Computed values

crystal & system & functional & remark & result \\
\hline
reaction Ir(C2H4)2(Cp)* → Ir(C2H4)2* + (Cp)* on Ir(211) precovered with 1.6 (Cp) per nm² & cell cross-section 1.82 nm^2 & harmonic transition-state theory on optB88-vdW//rev-vdW-DF2 & the same calculation in rev-vdW-DF2 missed its lab check on clean surfaces' barriers; an adsorbate's ring lies on the surface, and has nearly left its metal; the barrier may be too high, as the path starts above the reactants' lowest state; the saddle has no imaginary mode on a rigid slab; may be too fast, as any rise to the separated fragments isn't counted & log10 k$_{f}$(200 °C) in s⁻¹ 10.2; log10 k$_{f}$(300 °C) in s⁻¹ 10.7; log10 k$_{f}$(400 °C) in s⁻¹ 11.1 \\
elementary step RhO(CH$_{2}$CHCH$_{2}$)* + * → Rh(CH$_{2}$CHCH$_{2}$)* + O* on Rh(100) & - & harmonic transition-state theory on rev-vdW-DF2 & this method missed its lab check on barriers & log10 k$_{f}$(200 °C) in s⁻¹ 11.0; log10 k$_{f}$(300 °C) in s⁻¹ 11.4; log10 k$_{f}$(400 °C) in s⁻¹ 11.7; log10 of the backward rate constant in site⁻¹ s⁻¹ at 300 °C and unit coverages 10.2 \\
reaction Ru(CH3)Cp(CO)2* → Ru(cyclo[CCHCHCHCH])(CH3)(CO)2* + H* on Ru(0001) precovered with 10.1 O per nm² & cell cross-section 1.59 nm^2 & harmonic transition-state theory on rev-vdW-DF2 & this method missed its lab check on clean surfaces' barriers; may be too fast, as any rise to the separated fragments isn't counted & log10 k$_{f}$(200 °C) in s⁻¹ 2.8; log10 k$_{f}$(300 °C) in s⁻¹ 5.0; log10 k$_{f}$(400 °C) in s⁻¹ 6.6 \\